First-principles data

r²SCAN on HSE06 geometries run on cubic Y2O3 (space group Ia-3), F on O's site next to Zr on Y's site, charge -1, spin 1/2, on the Y site with 6 O at a mean 2.28 Å, about C1 symmetry, nucleus: Y with 6 O at 2.23 to 2.36 Å, 3.76 Å from the atom with the most spin (remark: hardly checked against measurements for such a metal; the orbital term is left out, and may be large; the isotropic part lacks core polarization) finished: ⁸⁹Y isotropic hyperfine coupling constant = -14.8 MHz, ⁸⁹Y uniaxial hyperfine constant (A∥ − a_iso)/2 = -2.63 MHz
PBEsol on HSE06 geometries run on wurtzite aluminum nitride, Zr_Al-Y_Al associate, charge 0, spin 1/2, about Cs symmetry, nucleus: Y with 5 N at 2.16 to 2.93 Å, part of the defect, 3.15 Å from the atom with the most spin (remark: hardly checked against measurements for such a metal; the isotropic part lacks core polarization) finished: ⁸⁹Y isotropic hyperfine coupling constant = 0.50 MHz, ⁸⁹Y uniaxial hyperfine constant (A∥ − a_iso)/2 = -2.50 MHz
r²SCAN on HSE06 geometries run on ferroelectric orthorhombic hafnium oxide, Y_Hf-Y_Hf associate, charge -1, spin 1/2, about C1 symmetry, nucleus: Y with 7 O at 2.19 to 2.33 Å, part of the defect, 3.86 Å from the atom with the most spin (remark: this charge is never the stable one; the electron may be partly the host's own; the isotropic part lacks core polarization) finished: ⁸⁹Y isotropic hyperfine coupling constant = 0.72 MHz, ⁸⁹Y uniaxial hyperfine constant (A∥ − a_iso)/2 = -0.03 MHz